Calculated properties

- SrZrO3 perovskite (2 Bi_Sr + 1 Sr vacancy per 8 f.u.), minimum-energy configuration among those sampled, fully optimized, Pm symmetry, a ≤ b ≤ c in pseudocubic notation, monodomain, clamped-cell response at 0 K: PBEsol (remark: not checked against measurements; the cell is polar, so this may be a frozen ferroelectric's response) ΔD/(ε_0 ΔE) along a between E = ±1 MV/cm 51.1, P_a(1 MV/cm) − P_a(0) 4.44 μC/cm², energy storage density (ESD) for a field of 1 MV/cm parallel to a 2.22 J/cm³
- Ce-substituted perovskite SrZrO3 (1 Ce on Zr sites per 8 formula units), single-domain P-1 phase at 0 K, strain fixed at the stress-free geometry, pseudocubic a ≤ b ≤ c: PBEsol (remark: not checked against measurements) ΔD/(ε_0 ΔE) along a between E = ±1 MV/cm 43.0, P_a(1 MV/cm) − P_a(0) 3.71 μC/cm², energy storage density (ESD) for a field of 1 MV/cm parallel to a 1.87 J/cm³
- Mg-doped rock-salt SrO (2 Mg replacing Sr in 16 formula units), a single quasirandom cell relaxed at zero stress, Cm, a ≤ b ≤ c in the pseudocubic frame, one domain at 0 K, clamped strain: r2SCAN+rVV10 with PBEsol's Born charges and ε∞ (remark: not checked against measurements) ΔD/(ε_0 ΔE) along a between E = ±1 MV/cm 36.4, a-axis polarisation induced by a field of 1 MV/cm in the less polarisable sense 3.09 μC/cm², W_st (1 MV/cm, E ∥ a, stiffer sense) 1.51 J/cm³, P_ind at 1 MV/cm along the more polarizable of +a and −a 3.18 μC/cm², W_st (1 MV/cm, E ∥ a, softer sense) 1.60 J/cm³
- perovskite SrZrO3 with 6 Hf for Zr in 8 formula units, one quasi-random cell, stress-free, space group P21/m, pseudocubic axes a ≤ b ≤ c, single domain at 0 K and fixed strain: PBEsol (remark: not checked against measurements) ΔD/(ε_0 ΔE) along a between E = ±1 MV/cm 33.5, P_a(1 MV/cm) − P_a(0) 2.87 μC/cm², energy storage density (ESD) for a field of 1 MV/cm parallel to a 1.44 J/cm³
- Ga/Mo co-substituted rutile TiO2 (2 Ga and 1 Mo per 16 f.u., each replacing one Ti), lowest-energy configuration found, relaxed at zero stress, space group Cm, ideal rutile axes a ≤ b, single domain, clamped, 0 K: r2SCAN+rVV10 with PBEsol's Born charges and ε∞ (remark: this method missed its lab check; functionals disagree on whether it's polar; the cell is polar, so this may be a frozen ferroelectric's response; undoped rutile TiO2 comes out much too soft) relative permittivity ε_r in the c direction from the D–E chord between ±1 MV/cm 197, induced polarization at 1 MV/cm in the stiffer direction along the c axis 15.56 μC/cm², dielectric energy density at 1 MV/cm along the stiffer of the ±c directions 6.96 J/cm³, field-induced polarization at 1 MV/cm along c (softer field polarity) 19.15 μC/cm², energy storage density at 1 MV/cm in the softer direction along the c axis 8.89 J/cm³
- perovskite-type SrTiO3 in which calcium replaces 6 of the strontium atoms and hafnium replaces 6 of the titanium atoms in 8 formula units, single stress-free SQS, space group P1, pseudocubic axes a ≤ b ≤ c, single-domain response at 0 K and constant strain: LDA (remark: not checked against measurements; the perovskite cell's tilts and polarity may come from its cation order; the cell is polar, so this may be a frozen ferroelectric's response; omits the quantum motion that keeps real SrTiO3 non-polar) ΔD/(ε_0 ΔE) along a between E = ±1 MV/cm 52.7, a-axis polarisation induced by a field of 1 MV/cm in the less polarisable sense 4.36 μC/cm², W_st (1 MV/cm, E ∥ a, stiffer sense) 2.13 J/cm³, P_ind at 1 MV/cm along the more polarizable of +a and −a 4.79 μC/cm², W_st (1 MV/cm, E ∥ a, softer sense) 2.40 J/cm³
- perovskite-type KTaO3, (110) film at +2% biaxial strain, space group Cmm2, pseudocubic axes a ≤ b, single domain at 0 K and fixed strain: LDA (remark: the same calculation in r2SCAN+rVV10 missed its lab check; the cell is polar, so this may be a frozen ferroelectric's response; the soft mode is very sensitive to the pseudopotentials) secant permittivity along the film normal between ±1 MV/cm 100, out-of-plane induced polarization at 1 MV/cm 8.78 μC/cm², stored energy density U (E = 1 MV/cm, out of plane) 4.18 J/cm³
- La/W co-substituted rutile TiO2 (2 La and 1 W per 16 f.u., each replacing one Ti), most stable of the configurations considered, sp. gr. P1, a ≤ b (ideal rutile axes), single domain at 0 K, cell fixed at its stress-free shape and volume: r2SCAN+rVV10 with PBEsol's Born charges and ε∞ (remark: this method missed its lab check; the rutile cell is partly reconstructed; the rutile cell can't hold a distortion that may lower it; the cell is polar, so this may be a frozen ferroelectric's response; undoped rutile TiO2 comes out much too soft) ΔD/(ε_0 ΔE) along a between E = ±1 MV/cm 57.2, P_a(1 MV/cm) − P_a(0) 4.97 μC/cm², energy storage density (ESD) for a field of 1 MV/cm parallel to a 2.48 J/cm³
- perovskite LaLuO3, (110) film at 0% biaxial strain, space group P-1, pseudocubic axes a ≤ b, single domain at 0 K and fixed strain: r2SCAN+rVV10 with PBEsol's Born charges and ε∞ (remark: not checked against measurements) secant permittivity along the film normal between ±1 MV/cm 31.0, out-of-plane induced polarization at 1 MV/cm 2.66 μC/cm², stored energy density U (E = 1 MV/cm, out of plane) 1.33 J/cm³
- C-doped anatase TiO2 (1 C replacing Ti per 16 f.u.), stress-free, space group P1, the ideal anatase cell's axes a ≤ b, single domain at 0 K and fixed strain: r2SCAN+rVV10 with PBEsol's Born charges and ε∞ (remark: this method missed its lab check; the cell is polar, so this may be a frozen ferroelectric's response) effective dielectric constant along the b axis over a ±1 MV/cm field range 50.3, b-axis induced polarization at E = 1 MV/cm (stiffer bias polarity) 4.27 μC/cm², W_st (1 MV/cm, E ∥ b, stiffer sense) 2.11 J/cm³, electric-field-induced polarisation under 1 MV/cm in the more polarisable sense of the b axis 4.46 μC/cm², energy stored per unit volume in a 1 MV/cm field along the softer of the ±b directions 2.23 J/cm³
- perovskite-type BaZrO3 in which yttrium replaces 1 of the zirconium atoms and fluorine replaces 1 of the oxygen atoms in 8 formula units, Cm symmetry, lowest in energy of the configurations tested, zero-stress cell, axes a_pc ≤ b_pc ≤ c_pc, single domain at constant strain and 0 K: r2SCAN+rVV10 with PBEsol's Born charges and ε∞ (remark: not checked against measurements; the cell is polar, so this may be a frozen ferroelectric's response) ΔD/(ε_0 ΔE) along a between E = ±1 MV/cm 46.8, a-axis polarisation induced by a field of 1 MV/cm in the less polarisable sense 4.03 μC/cm², W_st (1 MV/cm, E ∥ a, stiffer sense) 1.99 J/cm³, P_ind at 1 MV/cm along the more polarizable of +a and −a 4.08 μC/cm², W_st (1 MV/cm, E ∥ a, softer sense) 2.03 J/cm³
- perovskite-type CaTiO3 in which bismuth replaces 2 of the calcium atoms and scandium replaces 2 of the titanium atoms in 8 formula units, single stress-free SQS, space group P1, pseudocubic axes a ≤ b ≤ c, single-domain response at 0 K and constant strain: LDA (remark: the same calculation in r2SCAN+rVV10 missed its lab check; the perovskite cell's tilts and polarity may come from its cation order; seems to include a switch that may be irreversible; the cell is polar, so this may be a frozen ferroelectric's response; r2SCAN+rVV10 overestimates undoped CaTiO3's permittivity) effective dielectric constant along the b axis over a ±1 MV/cm field range 176, b-axis induced polarization at E = 1 MV/cm (stiffer bias polarity) 13.55 μC/cm², W_st (1 MV/cm, E ∥ b, stiffer sense) 6.19 J/cm³, electric-field-induced polarisation under 1 MV/cm in the more polarisable sense of the b axis 17.47 μC/cm², energy stored per unit volume in a 1 MV/cm field along the softer of the ±b directions 8.96 J/cm³
- Zn-doped rock-salt CaO (8 Zn replacing Ca in 16 formula units), single stress-free SQS, space group P1, pseudocubic axes a ≤ b ≤ c, single-domain response at 0 K and constant strain: LDA (remark: not checked against measurements) effective dielectric constant along the b axis over a ±1 MV/cm field range 21.6, b-axis induced polarization at E = 1 MV/cm (stiffer bias polarity) 1.77 μC/cm², W_st (1 MV/cm, E ∥ b, stiffer sense) 0.88 J/cm³, electric-field-induced polarisation under 1 MV/cm in the more polarisable sense of the b axis 1.89 μC/cm², energy stored per unit volume in a 1 MV/cm field along the softer of the ±b directions 0.96 J/cm³
- (001) CaTiO3/CaHfO3 perovskite SL, m = 1, n = 1 alternating cation planes, zero-stress cell, space group P21, pseudocubic axes with a ≤ b, one domain, 0 K, fixed strain: PBEsol (remark: the same calculation in r2SCAN+rVV10 missed its lab check; the cell is polar, so this may be a frozen ferroelectric's response; r2SCAN+rVV10 overestimates undoped CaTiO3's permittivity) out-of-plane dielectric constant between fields of ±1 MV/cm 42.0, electric-field-induced polarisation along the stacking direction at 1 MV/cm 3.63 μC/cm², energy storage density at 1 MV/cm perpendicular to the layers 1.81 J/cm³
- anatase TiO2 with 1 In for Ti and 1 interstitial H in 16 formula units, lowest arrangement found, stress-free, space group Pm, the ideal anatase cell's axes a ≤ b, single domain at 0 K and fixed strain: r2SCAN+rVV10 with PBEsol's Born charges and ε∞ (remark: this method missed its lab check; the cell is polar, so this may be a frozen ferroelectric's response) ΔD/(ε_0 ΔE) along a between E = ±1 MV/cm 70.9, a-axis polarisation induced by a field of 1 MV/cm in the less polarisable sense 5.64 μC/cm², W_st (1 MV/cm, E ∥ a, stiffer sense) 2.57 J/cm³, P_ind at 1 MV/cm along the more polarizable of +a and −a 6.75 μC/cm², W_st (1 MV/cm, E ∥ a, softer sense) 2.87 J/cm³
- In/P co-substituted rutile TiO2 (1 In and 1 P per 16 f.u., each replacing one Ti), lowest-energy configuration found, relaxed at zero stress, space group Cm, ideal rutile axes a ≤ b, single domain, clamped, 0 K: r2SCAN+rVV10 with PBEsol's Born charges and ε∞ (remark: this method missed its lab check; the cell is polar, so this may be a frozen ferroelectric's response; undoped rutile TiO2 comes out much too soft) relative permittivity ε_r in the c direction from the D–E chord between ±1 MV/cm 146, induced polarization at 1 MV/cm in the stiffer direction along the c axis 11.60 μC/cm², dielectric energy density at 1 MV/cm along the stiffer of the ±c directions 5.60 J/cm³, field-induced polarization at 1 MV/cm along c (softer field polarity) 14.06 μC/cm², energy storage density at 1 MV/cm in the softer direction along the c axis 7.18 J/cm³
- anatase-type TiO2 with Ti-site co-doping by 1 Mg and 2 Sb per 16 formula units, most stable ordering identified (C2), optimized at zero stress, undistorted anatase axes labeled so that a ≤ b, single-domain state at 0 K and fixed strain: LDA (remark: the same calculation in r2SCAN+rVV10 missed its lab check) effective dielectric constant along the b axis over a ±1 MV/cm field range 40.6, b-axis induced polarization at E = 1 MV/cm (stiffer bias polarity) 3.50 μC/cm², W_st (1 MV/cm, E ∥ b, stiffer sense) 1.74 J/cm³, electric-field-induced polarisation under 1 MV/cm in the more polarisable sense of the b axis 3.51 μC/cm², energy stored per unit volume in a 1 MV/cm field along the softer of the ±b directions 1.75 J/cm³
- (111) BaTiO3/CaTiO3 perovskite SL, 1 and 1 cation planes in turn, stress-free, space group R3, pseudocubic axes a ≤ b ≤ c, single domain at 0 K and fixed strain: PBEsol (remark: the same calculation in r2SCAN+rVV10 missed its lab check; the cell is polar, so this may be a frozen ferroelectric's response) out-of-plane dielectric constant between fields of ±1 MV/cm 60.8, field-induced polarisation at E = 1 MV/cm out of plane, stiffer polarity 5.13 μC/cm², energy density stored at 1 MV/cm normal to the layers, in the stiffer sense 2.56 J/cm³, induced polarization at 1 MV/cm perpendicular to the layers, softer sense 5.45 μC/cm², energy storage density at E = 1 MV/cm perpendicular to the layers, softer sense of the field 2.77 J/cm³
- perovskite-type CaTiO3 in which lanthanum replaces 1 of the calcium atoms and scandium replaces 1 of the titanium atoms in 8 formula units, single stress-free SQS, space group P1, pseudocubic axes a ≤ b ≤ c, single-domain response at 0 K and constant strain: r2SCAN+rVV10 with PBEsol's Born charges and ε∞ (remark: this method missed its lab check; the perovskite cell's tilts and polarity may come from its cation order; functionals disagree on how polar it is; the cell is polar, so this may be a frozen ferroelectric's response; r2SCAN+rVV10 overestimates undoped CaTiO3's permittivity) ΔD/(ε_0 ΔE) along a between E = ±1 MV/cm 146, a-axis polarisation induced by a field of 1 MV/cm in the less polarisable sense 12.46 μC/cm², W_st (1 MV/cm, E ∥ a, stiffer sense) 4.88 J/cm³, P_ind at 1 MV/cm along the more polarizable of +a and −a 13.28 μC/cm², W_st (1 MV/cm, E ∥ a, softer sense) 4.55 J/cm³
- anatase-type TiO2 with Ti-site co-doping by 2 Y and 1 W per 16 formula units, most stable ordering identified (P1), optimized at zero stress, undistorted anatase axes labeled so that a ≤ b, single-domain state at 0 K and fixed strain: PBEsol (remark: the same calculation in r2SCAN+rVV10 missed its lab check; the cell is polar, so this may be a frozen ferroelectric's response) effective dielectric constant along the b axis over a ±1 MV/cm field range 52.1, b-axis induced polarization at E = 1 MV/cm (stiffer bias polarity) 4.46 μC/cm², W_st (1 MV/cm, E ∥ b, stiffer sense) 2.21 J/cm³, electric-field-induced polarisation under 1 MV/cm in the more polarisable sense of the b axis 4.58 μC/cm², energy stored per unit volume in a 1 MV/cm field along the softer of the ±b directions 2.29 J/cm³
- Sc/V co-substituted rutile TiO2 (1 Sc and 1 V per 16 f.u., each replacing one Ti), lowest-energy configuration found, relaxed at zero stress, space group Cm, ideal rutile axes a ≤ b, single domain, clamped, 0 K: r2SCAN+rVV10 with PBEsol's Born charges and ε∞ (remark: this method missed its lab check; the cell is polar, so this may be a frozen ferroelectric's response; undoped rutile TiO2 comes out much too soft) relative permittivity ε_r in the c direction from the D–E chord between ±1 MV/cm 208, induced polarization at 1 MV/cm in the stiffer direction along the c axis 16.99 μC/cm², dielectric energy density at 1 MV/cm along the stiffer of the ±c directions 7.72 J/cm³, field-induced polarization at 1 MV/cm along c (softer field polarity) 19.62 μC/cm², energy storage density at 1 MV/cm in the softer direction along the c axis 9.03 J/cm³
- perovskite BaZrO3 with 1 Al substituting for Zr and 1 H interstitial per 8 formula units, minimum-energy configuration among those sampled, fully optimized, Pm symmetry, a ≤ b ≤ c in pseudocubic notation, monodomain, clamped-cell response at 0 K: r2SCAN+rVV10 with PBEsol's Born charges and ε∞ (remark: not checked against measurements; functionals disagree on whether it's polar; its symmetry isn't settled) relative permittivity ε_r in the c direction from the D–E chord between ±1 MV/cm 42.9, induced polarization at 1 MV/cm in the stiffer direction along the c axis 3.67 μC/cm², dielectric energy density at 1 MV/cm along the stiffer of the ±c directions 1.83 J/cm³, field-induced polarization at 1 MV/cm along c (softer field polarity) 3.75 μC/cm², energy storage density at 1 MV/cm in the softer direction along the c axis 1.87 J/cm³
- Ca-doped rock-salt BaO (2 Ca replacing Ba in 16 formula units), one quasi-random cell, stress-free, space group Fmm2, pseudocubic axes a ≤ b ≤ c, single domain at 0 K and fixed strain: PBEsol (remark: not checked against measurements; functionals disagree on whether it's polar; seems to include a switch that may be irreversible; the cell is polar, so this may be a frozen ferroelectric's response) effective dielectric constant along the b axis over a ±1 MV/cm field range 106, b-axis polarization induced by an electric field of 1 MV/cm 9.26 μC/cm², b-axis energy storage density (ESD) at 1 MV/cm 2.11 J/cm³
- anatase-type TiO2 with Ti-site co-doping by 2 La and 1 W per 8 formula units, most stable ordering identified (P1), optimized at zero stress, undistorted anatase axes labeled so that a ≤ b, single-domain state at 0 K and fixed strain: LDA (remark: the same calculation in r2SCAN+rVV10 missed its lab check; the anatase cell is probably only metastable; the anatase cell is partly reconstructed) ΔD/(ε_0 ΔE) along a between E = ±1 MV/cm 24.1, a-axis polarisation induced by a field of 1 MV/cm in the less polarisable sense 2.04 μC/cm², W_st (1 MV/cm, E ∥ a, stiffer sense) 1.01 J/cm³, P_ind at 1 MV/cm along the more polarizable of +a and −a 2.05 μC/cm², W_st (1 MV/cm, E ∥ a, softer sense) 1.02 J/cm³
- C-substituted perovskite BaZrO3 (1 C on Zr sites per 8 formula units), stress-free, space group Cm, pseudocubic axes a ≤ b ≤ c, single domain at 0 K and fixed strain: PBEsol (remark: not checked against measurements; the cell is polar, so this may be a frozen ferroelectric's response) relative permittivity ε_r in the c direction from the D–E chord between ±1 MV/cm 44.0, induced polarization at 1 MV/cm in the stiffer direction along the c axis 3.69 μC/cm², dielectric energy density at 1 MV/cm along the stiffer of the ±c directions 1.83 J/cm³, field-induced polarization at 1 MV/cm along c (softer field polarity) 3.92 μC/cm², energy storage density at 1 MV/cm in the softer direction along the c axis 2.00 J/cm³
- perovskite SrTiO3 with 6 Nd for Sr and 6 Al for Ti in 8 formula units, one quasi-random cell, stress-free, space group Amm2, pseudocubic axes a ≤ b ≤ c, single domain at 0 K and fixed strain: LDA (remark: not checked against measurements; omits the quantum motion that keeps real SrTiO3 non-polar) ΔD/(ε_0 ΔE) along a between E = ±1 MV/cm 29.8, P_a(1 MV/cm) − P_a(0) 2.55 μC/cm², energy storage density (ESD) for a field of 1 MV/cm parallel to a 1.27 J/cm³